| Crystal | Symmetry | System | Theory | Remark | Result |
|---|---|---|---|---|---|
| interstitial fluorine near the interface between amorphous HfO<sub>2</sub> and the underlying amorphous InGaZn<sub>4</sub>O<sub>7</sub> | - | 0.4 Å from interface 2 in a-InGaZn<sub>4</sub>O<sub>7</sub>, bonded to 2 Hf for q = +1 and to 1 Hf for q = -1 | DFT (r2SCAN) | one site in one model; shallow levels aren't counted; includes a wider rearrangement of the stack; the defect moves or rebonds away from this site; its depth differs with its charge | energetically favored charge state with the Fermi level at the top of the valence band of amorphous InGaZn<sub>4</sub>O<sub>7</sub> 1 e; stable charge state with the Fermi level at the conduction band minimum of a-InGaZn<sub>4</sub>O<sub>7</sub> -1 e |
| tetragonal (P42/nmc) HfO<sub>2</sub> co-doped with 6.25 at.% Y and 6.25 at.% P (cation basis) | - | zero stress, one Hf<sub>28</sub>Y<sub>2</sub>P<sub>2</sub>O<sub>64</sub> special quasirandom structure (SQS) | DFT (PBEsol) | not checked against measurements; the tetragonal cell is distorted, and is tetragonal only on average | shortest axis of the pseudocubic unit cell 5.060 Å; intermediate edge length of the pseudocubic cell 5.093 Å; longest pseudocubic lattice constant 5.168 Å |
| CW | P-6m2 | WC structure, sheared on the (0001) plane in the [2-1-10] direction, all other stresses zero | DFT (r2SCAN) | past the first instability in r2SCAN | length of the most stretched W–C bond at 17.5% shear strain 2.406 Å; length of the most stretched W–C bond at 21% shear strain 2.455 Å; length of the most stretched W–C bond at 24.5% shear strain 2.506 Å; length of the most stretched W–C bond at 26.2% shear strain 2.532 Å; length of the most stretched W–C bond at 28% shear strain 2.559 Å |
| Hf interstitial in a-W<sub>36</sub>Si<sub>14</sub>N<sub>50</sub> | - | largest interstitial voids as initial sites, relaxed, arithmetic mean over sites | PBEsol on r2SCAN geometries | the same calculation in r2SCAN missed its lab check; a learned potential made the glass; single hops understate the barrier to diffusion | energy barrier of the most facile single hop 2.61 eV |
| monoclinic HfO<sub>2</sub> | - | Te substitutional on O (TeO), charge +1, spin 1/2, on the O site with 3 Hf at a mean 2.08 Å, about C1 symmetry, nucleus: Hf with 6 O at 2.02 to 2.29 Å and 1 Te at 2.68 Å, 2.68 Å from the atom with the most spin | PBEsol on HSE06 geometries | this charge is never the stable one; the isotropic part lacks core polarization | isotropic hyperfine coupling constant of ¹⁷⁷Hf 85.0 MHz; ¹⁷⁷Hf dipolar HFC A<sub>dip</sub> (A∥ = A<sub>iso</sub> + 2A_dip) 11.4 MHz |
| Al(C<sub>2</sub>H<sub>5</sub>)<sub>3</sub>_ad on the IrAl(110) facet terminated by both Al and Ir and already bearing CH<sub>2</sub>CHCH<sub>2</sub> at a surface density of 2.9 nm⁻² | - | supercell area of 1.02 nm² | r2SCAN+rVV10//rev-vdW-DF2 | the same calculation in rev-vdW-DF2 missed its lab check on clean surfaces; an adsorbed state may be short-lived; it may split as it lands | adsorption energy, with more negative values meaning stronger binding -1.24 eV |
| amorphous InGaZnO<sub>4</sub> surface at a coverage of 6.9 OH per nm² | - | C atom (in C6H18HfN3; bonded to 3 H and N; C-N 1.45 Å; one of 5 alike) of the adsorbed product of the step O-H* + Hf(NMe2)4 → O-Hf(NMe2)3* + HNMe2, θ = 0.86 nm⁻² | r2SCAN ΔSCF on r2SCAN+rVV10 geometries | not checked against measurements; one small patch, and a learned potential made the glass; the surface is metastable, as it has a lower form; the product may have lower forms | carbon 1s core-electron binding-energy shift relative to C bonded to 3 H and N in gaseous Hf(NMe2)4, averaged over 8 such atoms -0.93 eV; initial-state part of the C 1s shift relative to C bonded to 3 H and N in gaseous Hf(NMe2)4, a mean over 8 such atoms 0.22 eV; ΔE<sub>FS</sub>(C 1s) vs. ⟨C(3 H, N)⟩ over 8 atoms in Hf(NMe2)4(g) -1.15 eV |
| adsorbed WCl<sub>5</sub> on an unsupported WSe<sub>2</sub> monolayer | - | molecular adsorption, coverage 0.66 nm⁻² | HSE06-D3//r2SCAN+rVV10 | not checked against measurements; the gap nearly closes, so it's sensitive to the cell and method | E<sub>ad</sub> (negative values indicate attraction to the surface) -0.87 eV |
| reaction WH2Cp2(g) + 4 H2(g) → W(s) + 5 C2H4(g) | - | - | CCSD(T) with measured sublimation enthalpies | - | ΔH(298 K) of reaction -0.16 eV |
| gaseous Mo(NtBu)2(NH2)2 | - | name: diamidobis(tert-butylimido)molybdenum | G0W0@ωB97X-D3(BJ)//ωB97X-D3(BJ) | not checked against measurements | IE of occupied level 7, numbered from the top with degenerate levels merged 12.1 eV; IE of occupied level 8, numbered from the top with degenerate levels merged 12.5 eV; IE of occupied level 9, numbered from the top with degenerate levels merged 12.8 eV; IE of occupied level 10, numbered from the top with degenerate levels merged 13.0 eV; IE of occupied level 11, numbered from the top with degenerate levels merged 13.2 eV; IE of occupied level 12, numbered from the top with degenerate levels merged 13.8 eV |
| corundum (Al<sub>2</sub>O<sub>3</sub>) | - | Ta substitutional on Al (TaAl), charge 0, spin 1, about C3 symmetry, nucleus: Ta with 6 O at 2.04 to 2.12 Å, part of the defect and with the most spin | PBEsol on HSE06 geometries | - | N↑ − N↓ in the atom's Voronoi cell 1.338 electrons |
| post-reaction complex for the gas-phase ligand metathesis Ni(CH<sub>2</sub>CHCH<sub>2</sub>)<sub>2</sub> + GeH<sub>4</sub> → NiH(CH<sub>2</sub>CHCH<sub>2</sub>) + GeH<sub>3</sub>CH<sub>2</sub>CHCH<sub>2</sub> | - | singlet state | ωB97X-D3(BJ) | - | Ni–C distance (bond broken in the reaction) 2.00 Å; Ni-C Mayer bond order (bond broken by the reaction) 1.13; Ge–H distance (bond broken in the reaction) 2.79 Å; Ge-H Mayer bond order (bond broken by the reaction) 0.03; d(Ni–H) for the bond formed by the reaction 1.46 Å; Mayer bond order for the nickel–hydrogen bond established in the course of the reaction 0.70 |